Computed values

r2SCAN-D4//ωB97X-D3(BJ) gives the gas-phase dissociative electron attachment e⁻ + Ti(NMe2)3(SMe) → Ti(NMe2)2(SMe)⁻ + NMe2 (remark: not checked against measurements) an Eth (thermochemical, 0 K) of 2.89 eV.